compound	space group	method	electron effective mass [m₀]
InB2N2P	I-4m2	vdW-DF2	0.20
Cd2Zn2S3Se	R3m, No. 160	SCAN+rVV10	0.15
InGa2Al2P5	I-4m2, No. 119	DFT (PBEsol)	0.29
ScInGaAl3P6	P3, No. 143	DFT (LDA)	0.52